Relaxed structures from a DFT study of Pt on Si's site next to Se on Si's site in Si (Fd-3m)

They can include metastable forms and reference structures, such as a clean host or a free molecule. Learned potentials proposed many of the starting structures, and made any amorphous part.

A periodic cell (PtSeSi254, charge +2), relaxed in HSE06:
256
Lattice="-10.8781 10.8781 10.8781 10.8781 -10.8781 10.8781 10.8781 10.8781 -10.8781" pbc="T T T"
Si 9.526 6.804 -6.792
Si 9.477 12.248 -6.789
Si 12.101 9.483 -6.662
Si 5.439 5.426 -5.427
Si 8.153 8.158 -5.438
Si 10.807 10.926 -5.369
Si 8.135 13.61 -5.427
Si 9.516 4.077 -4.078
Si 6.795 6.792 -4.076
Si 12.231 6.804 -4.087
Si 6.787 12.23 -4.078
Si 9.482 9.508 -4.044
Si 5.442 2.692 -2.694
Si 10.875 2.719 -2.719
Si 16.317 2.732 -2.733
Si 2.719 5.433 -2.713
Si 8.156 5.434 -2.718
Si 13.598 5.446 -2.726
Si 5.437 8.158 -2.72
Si 10.876 8.158 -2.715
Si 8.136 10.883 -2.698
Si 5.432 13.588 -2.723
Si 14.956 1.369 -1.369
Si 6.793 4.071 -1.354
Si 12.234 4.082 -1.365
Si 4.076 6.8 -1.36
Si 9.514 6.792 -1.357
Si 14.954 6.798 -1.359
Si 12.235 9.513 -1.351
Si 4.075 12.233 -1.359
Si 6.814 14.93 -1.376
Si 1.366 14.96 -1.358
Si 6.786 9.513 -1.348
Si 9.516 12.23 -1.349
Si 10.883 0.001 0
Si 2.745 2.716 0.007
Si 8.132 2.692 -0.003
Si 13.597 2.723 -0.005
Si 19.031 2.721 -0.001
Si 5.441 5.444 -0.002
Si 10.865 5.426 0
Si 2.716 8.163 -0.006
Si 8.158 8.158 0.001
Si 13.594 8.153 0.004
Si 5.432 10.878 0.006
Si 10.878 10.874 0.007
Si 2.718 13.592 0
Si 8.162 13.588 0.006
Si 0.027 16.343 -0.003
Si 5.459 16.278 -0.021
Si 0.003 21.731 0.007
Si 1.222 1.497 1.324
Si 14.957 -1.356 1.363
Si 20.376 -1.354 1.365
Pt 4.007 -1.288 1.432
Si 6.764 1.295 1.363
Si 12.24 1.363 1.358
Si 17.667 1.363 1.354
Si 4.074 4.099 1.365
Si 9.5 4.058 1.364
Si 14.953 4.081 1.356
Si 1.356 6.808 1.354
Si 6.799 6.8 1.362
Si 12.228 6.79 1.361
Si 4.075 9.519 1.363
Si 9.516 9.515 1.363
Si 1.356 12.236 1.358
Si 6.798 12.233 1.363
Si 4.086 14.947 1.352
Si -1.339 14.976 1.364
Si 1.424 17.712 1.363
Si 10.883 -2.72 2.721
Si 8.173 -0.005 2.714
Si 13.596 0.001 2.72
Si 19.017 0.003 2.722
Si 5.431 2.716 2.694
Si 10.879 2.719 2.719
Si 16.31 2.719 2.715
Si 8.151 5.433 2.719
Si 13.594 5.438 2.717
Si 2.716 5.459 2.722
Si 0 8.166 2.715
Si 5.445 8.163 2.722
Si 10.874 8.153 2.72
Si -2.719 10.881 2.717
Si 2.718 10.88 2.72
Si 8.159 10.876 2.722
Si 0 13.597 2.718
Si 5.439 13.592 2.721
Si -2.714 16.324 2.719
Si 2.724 16.302 2.714
Si 0.003 19.045 2.694
Si -0.071 2.79 2.767
Se 2.55 0.169 2.888
Si 6.764 -1.356 4.014
Si 14.956 -4.088 4.089
Si 12.24 -1.361 4.082
Si 17.667 -1.365 4.082
Si 9.524 1.36 4.079
Si 14.955 1.358 4.077
Si 1.349 4.12 4.089
Si 6.794 4.072 4.086
Si 12.237 4.081 4.08
Si 17.666 4.081 4.072
Si -1.362 6.81 4.072
Si 4.084 6.808 4.082
Si 9.516 6.794 4.083
Si 14.953 6.799 4.074
Si 1.361 9.52 4.077
Si 6.808 9.52 4.089
Si 12.235 9.517 4.077
Si -1.362 12.238 4.08
Si 4.08 12.236 4.082
Si -4.075 14.96 4.083
Si 1.359 14.951 4.079
Si 4.114 1.496 4.216
Si 5.442 -5.413 5.411
Si 10.875 -5.438 5.439
Si 2.745 -2.712 5.436
Si 8.132 -2.723 5.411
Si 13.597 -2.725 5.443
Si 5.431 -0.026 5.436
Si 10.879 -0.001 5.438
Si 16.31 -0.004 5.438
Si 8.161 2.717 5.436
Si 13.594 2.715 5.435
Si 5.439 5.444 5.44
Si 10.878 5.44 5.441
Si 16.311 5.436 5.429
Si -2.716 8.165 5.429
Si 2.723 8.166 5.438
Si 0.004 10.882 5.435
Si 5.444 10.879 5.443
Si -2.721 13.598 5.441
Si 2.72 13.597 5.438
Si 0.002 16.314 5.436
Si 2.671 2.79 5.509
Si -0.013 5.462 5.451
Si 8.171 8.159 5.451
Si 9.516 -6.797 6.797
Si 6.793 -4.074 6.79
Si 12.234 -4.084 6.801
Si 4.074 -1.355 6.818
Si 9.5 -1.356 6.778
Si 14.953 -1.363 6.8
Si 1.349 1.37 6.839
Si 6.793 1.366 6.791
Si 12.237 1.361 6.8
Si -1.361 4.08 6.799
Si 4.089 4.115 6.835
Si 9.52 4.081 6.8
Si 14.96 4.07 6.79
Si -4.064 6.783 6.771
Si 1.367 6.81 6.8
Si 6.805 6.802 6.802
Si 12.245 6.801 6.801
Si -1.351 9.515 6.79
Si 4.082 9.522 6.8
Si 9.539 9.523 6.817
Si -4.082 12.231 6.801
Si 1.358 12.238 6.8
Si 6.803 12.242 6.801
Si -6.803 14.936 6.817
Si 4.075 14.976 6.778
Si 10.865 -2.72 8.145
Si 13.596 5.425 8.144
Si -5.419 8.138 8.119
Si -2.706 10.879 8.144
Si 8.156 -5.437 8.153
Si 5.441 -2.722 8.163
Si 2.716 0.003 8.178
Si 8.151 0 8.152
Si 13.594 -0.002 8.157
Si -0.013 2.732 8.181
Si 5.439 2.721 8.164
Si 10.878 2.722 8.159
Si -2.717 5.436 8.155
Si 8.164 5.441 8.16
Si 2.714 5.461 8.18
Si 0.009 8.165 8.155
Si 5.44 8.16 8.158
Si 10.905 8.155 8.184
Si 2.721 10.881 8.157
Si 8.164 10.878 8.165
Si 9.526 -9.512 9.523
Si 6.795 -6.795 9.511
Si 12.231 -6.807 9.523
Si 9.514 -4.076 9.511
Si 6.799 -1.357 9.519
Si 12.228 -1.359 9.509
Si 4.084 1.363 9.527
Si 9.516 1.364 9.513
Si 1.367 4.081 9.529
Si 6.805 4.083 9.521
Si -6.749 6.76 9.479
Si -1.333 6.783 9.502
Si 4.084 6.811 9.531
Si 9.526 6.805 9.524
Si -4.041 9.468 9.479
Si 1.364 9.522 9.519
Si 6.798 9.521 9.518
Si -1.363 12.231 9.52
Si -9.454 9.522 9.553
Si -6.803 12.173 9.553
Si 5.437 -5.439 10.877
Si 10.876 -5.434 10.877
Si 8.158 -2.718 10.877
Si 5.445 0.003 10.882
Si 10.874 0.001 10.873
Si 2.723 2.719 10.885
Si 8.171 2.732 10.878
Si 0.009 5.436 10.884
Si 5.44 5.439 10.879
Si -8.008 8.144 10.863
Si -2.681 8.138 10.858
Si 2.719 8.165 10.885
Si 8.153 8.156 10.876
Si -5.425 10.727 10.863
Si 5.434 10.881 10.872
Si 9.482 -6.763 12.227
Si 6.786 -4.067 12.233
Si 4.075 -1.356 12.238
Si 9.516 -1.356 12.234
Si 1.361 1.358 12.24
Si 6.807 1.369 12.239
Si -1.351 4.07 12.234
Si 4.082 4.081 12.241
Si -4.041 6.76 12.187
Si 1.364 6.799 12.241
Si 6.798 6.798 12.24
Si -1.35 9.511 12.23
Si -5.425 8.144 13.446
Si 8.136 -5.417 13.602
Si 5.432 -2.713 13.597
Si 2.718 0.001 13.599
Si 0.004 2.715 13.601
Si 5.444 2.723 13.598
Si -2.705 5.425 13.598
Si 2.721 5.438 13.6
Si 5.434 8.153 13.6
Si -4.082 4.082 14.95
Si -6.803 6.834 14.892
Si -1.362 6.801 14.95
Si 6.798 -1.356 14.952
Si -1.362 1.361 14.958
Si 4.08 1.363 14.955
Si 1.358 4.081 14.957
Si 2.718 -2.72 16.312
Si 0 -0.001 16.316
Si 5.439 0.001 16.312
Si -2.721 2.722 16.317
Si 2.72 2.719 16.316
Si 4.086 -1.367 17.667
Si 1.359 1.36 17.671
Si 2.724 -0.005 19.021
Si 0.002 2.717 19.033

A periodic cell (PtSeSi254, charge +1, net moment 1 μB), relaxed in HSE06:
256
Lattice="-10.8781 10.8781 10.8781 10.8781 -10.8781 10.8781 10.8781 10.8781 -10.8781" pbc="T T T"
Si 9.522 9.521 -9.512
Si 8.154 10.871 -8.156
Si 9.527 12.218 -6.8
Si 16.308 5.446 -5.407
Si 8.142 8.149 -5.447
Si 5.436 10.876 -5.437
Si 10.883 10.855 -5.409
Si 8.168 13.583 -5.435
Si 10.806 5.488 -5.344
Pt 12.308 6.812 -4.152
Si 9.481 4.062 -4.063
Si 14.885 4.138 -4.052
Si 6.79 6.791 -4.075
Si 9.558 9.427 -4.075
Si 4.077 9.519 -4.076
Si 6.817 12.212 -4.079
Si 4.089 14.948 -4.079
Si 10.867 2.723 -2.709
Si 16.288 2.754 -2.717
Si 8.127 5.418 -2.706
Si 10.897 7.977 -2.734
Si 5.435 8.157 -2.719
Si 8.188 10.838 -2.726
Si 2.72 10.881 -2.713
Si 5.452 13.583 -2.72
Si 2.722 16.312 -2.723
Si 13.498 5.492 -2.647
Si 9.514 1.358 -1.356
Si 14.952 1.369 -1.358
Si 20.391 1.362 -1.362
Si 4.074 6.804 -1.357
Si 12.234 9.43 -1.396
Si 1.359 9.527 -1.35
Si 6.803 9.509 -1.362
Si 4.083 12.24 -1.353
Si 9.524 12.217 -1.366
Si 6.803 14.948 -1.361
Si 1.362 14.958 -1.36
Si 6.775 4.069 -1.348
Si 12.22 4.062 -1.322
Si 9.493 6.751 -1.334
Si 14.95 6.781 -1.335
Si 10.883 0.003 -0.002
Si 16.315 0.005 -0.001
Si 2.722 2.737 -0.018
Si 8.156 2.721 0.002
Si 13.597 2.71 0.018
Si 0 5.439 0.004
Si 5.43 5.444 0.005
Si 10.864 5.418 0.033
Si 2.718 8.164 0.005
Si 8.152 8.152 0.006
Si 10.884 10.84 -0.028
Si 0.001 10.891 0.013
Si 5.443 10.876 -0.001
Si 2.719 13.605 0.008
Si 8.162 13.585 -0.004
Si 1.351 1.388 1.328
Si 1.361 17.681 1.341
Si 14.954 -1.357 1.357
Si 6.8 1.361 1.358
Si 12.238 1.353 1.371
Si 17.676 1.36 1.361
Si -1.362 4.078 1.363
Si 4.072 4.088 1.36
Si 9.506 4.069 1.384
Si 14.959 4.078 1.366
Si 1.357 6.803 1.362
Si 6.792 6.798 1.367
Si 12.233 6.791 1.369
Si 4.078 9.525 1.363
Si 9.52 9.509 1.356
Si 6.798 12.237 1.36
Si 1.357 12.259 1.38
Si 4.081 14.967 1.371
Si 8.179 0.012 2.708
Si 13.598 -0.004 2.726
Si 2.758 0.056 2.657
Si 0 2.717 2.723
Si 5.448 2.736 2.71
Si 10.883 2.717 2.729
Si 16.319 2.717 2.724
Si -2.713 5.438 2.728
Si 2.715 5.444 2.723
Si 8.153 5.444 2.729
Si 13.601 5.438 2.726
Si -0.003 8.163 2.72
Si 5.435 8.163 2.723
Si 10.877 8.157 2.724
Si -2.719 10.882 2.721
Si 2.718 10.889 2.725
Si 8.159 10.876 2.716
Si -0.004 13.63 2.745
Si 5.434 13.598 2.724
Si 2.686 16.324 2.728
Si -0.006 19.002 2.722
Si 1.33 -1.253 3.957
Si 6.836 -1.352 4.069
Si 12.239 -1.363 4.082
Si 17.667 -1.362 4.079
Si 4.087 1.388 4.071
Si 9.528 1.361 4.086
Si 14.957 1.359 4.082
Si -4.071 4.07 4.082
Si 1.355 4.083 4.08
Si 6.798 4.088 4.087
Si 12.24 4.081 4.085
Si -1.357 6.801 4.083
Si 4.076 6.802 4.082
Si 9.515 6.804 4.084
Si -4.077 9.521 4.083
Si 1.358 9.525 4.079
Si 6.794 9.525 4.08
Si 12.234 9.519 4.082
Si -1.362 12.246 4.084
Si 9.511 12.241 4.076
Si 4.067 12.254 4.091
Si 1.331 15.013 4.147
Si 6.786 14.967 4.077
Si -1.385 17.658 4.085
Se 2.871 -2.579 5.288
Si 8.176 -2.72 5.437
Si 13.598 -2.721 5.439
Si 10.884 -0.002 5.443
Si 5.501 0.056 5.4
Si 2.72 2.728 5.438
Si 8.176 2.737 5.436
Si 13.599 2.719 5.442
Si -5.433 5.433 5.441
Si -0.001 5.44 5.443
Si 5.435 5.444 5.443
Si 10.881 5.445 5.439
Si -2.717 8.16 5.44
Si 2.719 8.164 5.439
Si 8.153 8.164 5.441
Si 13.597 8.157 5.438
Si 0 10.885 5.439
Si 5.433 10.889 5.44
Si 10.871 10.882 5.439
Si -2.739 13.588 5.439
Si 2.705 13.62 5.453
Si 9.518 -6.799 6.796
Si 14.952 -6.797 6.796
Si 6.817 -4.075 6.797
Si 12.237 -4.077 6.797
Si 9.526 -1.359 6.804
Si 4.201 -1.252 6.829
Si 1.363 1.365 6.795
Si 6.83 1.388 6.807
Si 12.241 1.361 6.803
Si -1.358 4.074 6.799
Si 4.078 4.083 6.803
Si 9.527 4.09 6.803
Si -4.076 6.796 6.797
Si 1.363 6.801 6.795
Si 6.796 6.803 6.801
Si 12.239 6.801 6.799
Si -1.357 9.522 6.796
Si 4.078 9.525 6.8
Si 9.508 9.528 6.799
Si -4.092 12.231 6.798
Si 1.351 12.247 6.807
Si 6.777 12.261 6.801
Si 10.876 -8.158 8.158
Si 8.163 -5.443 8.164
Si 13.597 -5.433 8.155
Si 5.436 -2.754 8.164
Si 10.882 -2.718 8.166
Si 2.69 -0.022 8.154
Si 8.164 -0.001 8.16
Si -0.003 2.714 8.161
Si 5.435 2.718 8.158
Si 10.878 2.719 8.16
Si -2.719 5.436 8.158
Si 2.715 5.44 8.159
Si 8.154 5.439 8.158
Si -5.437 8.157 8.153
Si 0.006 8.163 8.152
Si 5.438 8.163 8.161
Si 10.87 8.16 8.154
Si -2.718 10.881 8.153
Si 2.718 10.885 8.158
Si 8.144 10.892 8.157
Si -5.449 13.595 8.154
Si 6.796 -6.795 9.523
Si 12.233 -6.788 9.509
Si 9.519 -4.078 9.522
Si 6.792 -1.357 9.514
Si 4.08 1.341 9.51
Si 9.52 1.361 9.523
Si 1.359 4.075 9.517
Si 6.795 4.079 9.52
Si -6.794 6.794 9.51
Si -1.347 6.795 9.505
Si 4.075 6.801 9.515
Si 9.514 6.8 9.517
Si -4.074 9.517 9.506
Si 1.362 9.522 9.516
Si 6.799 9.524 9.521
Si 12.232 9.519 9.51
Si -6.806 12.24 9.508
Si 8.157 -8.16 10.88
Si 5.453 -5.441 10.896
Si 2.727 -2.728 10.896
Si 8.155 -2.721 10.877
Si 5.435 -0.007 10.883
Si 2.715 2.706 10.869
Si 8.156 2.718 10.878
Si -5.438 5.437 10.874
Si 0 5.436 10.877
Si 5.43 5.438 10.871
Si 10.872 5.435 10.873
Si -8.157 8.159 10.86
Si -2.698 8.164 10.856
Si 2.718 8.16 10.876
Si 8.159 8.158 10.881
Si -5.428 10.89 10.857
Si 10.876 10.877 10.873
Si 4.079 -1.362 12.249
Si 9.515 -1.355 12.237
Si 1.359 1.335 12.22
Si 6.797 1.36 12.238
Si -1.359 4.07 12.233
Si 4.076 4.071 12.23
Si 9.513 4.082 12.239
Si -4.045 6.79 12.202
Si 1.361 6.796 12.234
Si 6.786 6.801 12.229
Si -6.79 9.526 12.199
Si -1.348 9.517 12.232
Si 6.806 -4.078 12.25
Si -5.373 8.201 13.531
Si 5.443 -2.72 13.605
Si 2.717 -0.002 13.601
Si 0 2.705 13.585
Si 5.434 2.717 13.595
Si -2.716 5.437 13.596
Si 2.718 5.433 13.591
Si 8.14 5.436 13.583
Si 0.005 8.157 13.595
Si 5.432 8.158 13.593
Si -6.672 6.768 14.83
Si 1.359 4.07 14.948
Si 4.083 -4.082 14.962
Si 4.076 1.36 14.958
Si 6.792 4.078 14.955
Si -1.352 6.794 14.952
Si 4.075 6.796 14.953
Si 5.432 -0.004 16.316
Si -2.729 2.727 16.318
Si 2.716 2.719 16.316
Si 0.003 5.434 16.314
Si 5.433 5.438 16.314
Si 4.076 -1.363 17.675
Si 1.355 1.361 17.674
Si 2.715 -0.001 19.031

A periodic cell (PtSeSi254, net moment 2 μB), relaxed in HSE06:
256
Lattice="-10.8781 10.8781 10.8781 10.8781 -10.8781 10.8781 10.8781 10.8781 -10.8781" pbc="T T T"
Si 9.516 9.518 -9.518
Si 10.88 8.16 -8.16
Si 6.808 9.516 -6.797
Si 9.516 12.237 -6.799
Si 10.883 5.439 -5.441
Si 8.17 8.159 -5.439
Si 8.149 13.591 -5.441
Si 5.438 16.314 -5.44
Si 14.96 4.081 -4.08
Si 6.829 6.791 -4.072
Si 12.241 6.802 -4.083
Si 9.524 9.521 -4.078
Si 6.782 12.227 -4.081
Si 4.183 9.545 -3.975
Si 10.883 2.719 -2.719
Si 16.318 2.719 -2.719
Si 2.753 5.384 -2.665
Si 8.175 5.429 -2.709
Si 13.599 5.444 -2.724
Si 5.494 8.125 -2.665
Si 10.883 8.16 -2.72
Si 8.159 10.878 -2.722
Si 5.433 13.599 -2.726
Si 2.719 16.314 -2.721
Si 14.957 1.361 -1.356
Si 20.394 1.36 -1.361
Si 6.803 4.075 -1.356
Si 12.242 4.086 -1.367
Si 9.528 6.8 -1.356
Si 1.362 9.516 -1.35
Si 4.078 12.227 -1.376
Si 6.797 14.955 -1.362
Si 4.078 17.674 -1.362
Si 1.358 20.393 -1.359
Si 1.353 4.05 -1.33
Si 4.087 6.791 -1.33
Si 6.828 9.525 -1.33
Si -0.001 -0.001 -0.001
Si 10.869 0.009 -0.002
Si 16.312 -0.005 0.004
Si 2.724 2.701 0.018
Si 8.161 2.717 0.002
Si 13.594 2.726 -0.007
Si 19.035 2.719 0
Si 0 5.441 0.001
Si 5.449 5.429 0.017
Si 10.883 5.439 0
Si 2.719 8.159 0.011
Si 8.177 8.154 0.018
Si 5.436 10.878 0.001
Si 2.717 13.591 -0.009
Si 0.001 16.318 0
Si 12.234 1.372 1.347
Si 14.911 -1.321 1.375
Si 1.357 1.348 1.371
Si 6.793 1.361 1.359
Si 17.669 1.362 1.358
Si 4.077 4.075 1.37
Si 9.517 4.085 1.359
Si 14.957 4.076 1.358
Si 1.357 6.797 1.365
Si 6.803 6.8 1.37
Si 12.242 6.797 1.361
Si -1.36 9.518 1.358
Si 4.081 9.521 1.365
Si 9.529 9.521 1.371
Si 1.36 12.237 1.358
Si 6.798 12.24 1.359
Si 4.08 14.951 1.353
Si 1.361 17.676 1.36
Si 5.443 -2.72 2.72
Si 16.297 -2.681 2.717
Si 10.893 -2.619 2.734
Si 2.723 -0.006 2.725
Si 8.157 0.008 2.711
Si 13.497 -0.015 2.734
Si 19.035 0.005 2.714
Si -0.001 2.72 2.72
Si 5.439 2.719 2.724
Si 10.869 2.721 2.711
Si 16.312 2.716 2.724
Si -2.719 5.44 2.721
Si 2.718 5.439 2.724
Si 8.159 5.439 2.724
Si 13.598 5.435 2.72
Si -0.002 8.16 2.722
Si 5.439 8.16 2.724
Si 10.883 8.155 2.725
Si -2.721 10.877 2.719
Si 2.718 10.88 2.722
Si 8.157 10.879 2.72
Si 0 13.598 2.718
Si 5.438 13.597 2.721
Si -2.719 16.32 2.719
Si 2.722 16.314 2.716
Si 9.533 -4.033 4.04
Si 14.911 1.345 4.04
Si 1.361 -1.362 4.082
Si 6.804 -1.356 4.075
Pt 12.286 -1.408 4.127
Si 4.08 1.358 4.083
Si 9.506 1.372 4.075
Si 1.358 4.078 4.083
Si 6.792 4.086 4.084
Si 12.233 4.074 4.075
Si 17.674 4.079 4.076
Si -1.36 6.798 4.08
Si 4.076 6.802 4.083
Si 9.52 6.797 4.083
Si -4.078 9.515 4.077
Si 1.362 9.516 4.081
Si 6.8 9.52 4.083
Si -1.349 12.227 4.077
Si 4.08 12.238 4.08
Si -4.05 14.928 4.073
Si 1.363 14.956 4.077
Si -1.354 17.675 4.077
Si 10.893 -0.015 5.338
Si 5.442 -5.438 5.439
Si 2.723 -2.719 5.438
Si 8.168 -2.714 5.433
Si 0.002 0.001 5.437
Si 5.443 -0.001 5.44
Si 16.298 0.003 5.4
Si 2.721 2.719 5.441
Si 8.151 2.726 5.435
Si 13.592 2.709 5.434
Si -0.004 5.436 5.441
Si 5.434 5.443 5.441
Si 10.878 5.435 5.44
Si -2.72 8.157 5.44
Si 2.719 8.159 5.443
Si 8.158 8.157 5.441
Si 13.597 8.154 5.439
Si -5.439 10.873 5.437
Si 0.005 10.873 5.442
Si 5.442 10.882 5.441
Si 10.876 10.875 5.437
Si -2.702 13.579 5.444
Si 2.721 13.598 5.44
Si -5.385 16.262 5.472
Se 13.728 -2.851 5.57
Si 9.529 -6.783 6.797
Si 6.804 -4.071 6.79
Si 4.082 -1.357 6.8
Si 9.533 -1.321 6.752
Si 12.199 1.345 6.752
Si 1.361 1.36 6.8
Si 6.802 1.361 6.799
Si -1.366 4.073 6.8
Si 4.078 4.081 6.802
Si 9.517 4.076 6.799
Si 14.948 4.074 6.79
Si -4.081 6.796 6.798
Si 1.357 6.797 6.802
Si 6.797 6.799 6.802
Si 12.235 6.796 6.8
Si -1.359 9.514 6.8
Si 4.08 9.521 6.802
Si 9.518 9.517 6.799
Si -4.075 12.227 6.797
Si 1.363 12.236 6.8
Si 6.805 12.244 6.8
Si -6.791 14.927 6.806
Si -1.35 14.953 6.797
Si 12.212 -4.183 6.902
Si 10.875 -2.681 8.139
Si 13.558 0.003 8.139
Si 8.157 -5.433 8.153
Si 5.442 -2.719 8.157
Si 2.722 0.003 8.162
Si 8.162 -0.005 8.154
Si 0.001 2.719 8.158
Si 5.44 2.719 8.159
Si 10.883 2.716 8.154
Si -2.72 5.438 8.159
Si 2.719 5.44 8.161
Si 8.158 5.438 8.159
Si -5.444 8.157 8.154
Si 0 8.158 8.163
Si 5.438 8.159 8.161
Si 10.874 8.156 8.162
Si -8.16 10.873 8.158
Si -2.719 10.873 8.159
Si 2.72 10.877 8.163
Si 8.159 10.877 8.158
Si -5.429 13.581 8.169
Si 6.801 -6.797 9.516
Si 4.082 -4.079 9.516
Si 9.53 -4.078 9.502
Si 1.363 -1.358 9.52
Si 6.799 -1.357 9.515
Si -1.36 1.362 9.518
Si 4.08 1.366 9.524
Si 9.516 1.362 9.511
Si 1.357 4.082 9.519
Si 6.797 4.081 9.52
Si 12.235 4.078 9.516
Si -1.361 6.798 9.522
Si 4.07 6.808 9.523
Si 9.511 6.797 9.525
Si -4.086 9.514 9.512
Si 1.355 9.523 9.523
Si 6.796 9.521 9.519
Si -6.801 12.227 9.523
Si -1.361 12.239 9.513
Si 5.439 -5.44 10.878
Si 2.721 -2.721 10.878
Si 8.165 -2.718 10.869
Si 0 0.001 10.877
Si 5.438 -0.002 10.879
Si 10.873 0.005 10.877
Si -2.72 2.721 10.878
Si 2.717 2.728 10.884
Si 8.158 2.719 10.876
Si -5.438 5.438 10.878
Si 0.004 5.444 10.882
Si 5.433 5.445 10.877
Si -8.158 8.157 10.878
Si -2.727 8.162 10.871
Si 2.714 8.164 10.888
Si 8.149 8.161 10.884
Si -5.439 10.873 10.879
Si 9.516 -6.798 12.237
Si 6.805 -4.081 12.231
Si 4.08 -1.361 12.238
Si 1.36 1.362 12.238
Si 6.798 1.36 12.235
Si -1.362 4.087 12.236
Si 4.078 4.095 12.249
Si 9.518 4.08 12.235
Si -4.076 6.798 12.236
Si 6.782 6.8 12.249
Si -6.798 9.514 12.239
Si -1.372 9.522 12.225
Si 1.321 6.845 12.253
Si 5.442 -2.722 13.594
Si 2.718 -0.003 13.596
Si -0.005 2.72 13.593
Si 5.436 2.719 13.597
Si -2.716 5.444 13.602
Si 2.68 5.458 13.595
Si 4.182 6.695 14.932
Si 4.08 -4.082 14.955
Si 1.362 -1.362 14.96
Si -1.36 1.361 14.958
Si 4.081 1.354 14.955
Si -4.079 4.082 14.954
Si 1.361 4.07 14.959
Si -6.796 6.797 14.955
Si -2.714 2.728 16.315
Si 2.719 2.708 16.317
Si -0.003 5.458 16.278
Si 4.076 -1.363 17.674
Si 1.357 1.354 17.678
Si 0 2.719 19.034
